Simulation summary

Q: What does DFT-r2SCAN give for monoclinic Pt3Si5Zn (C2/c)?
A: The total magnetic moment per atom is 0.00 μB per atom.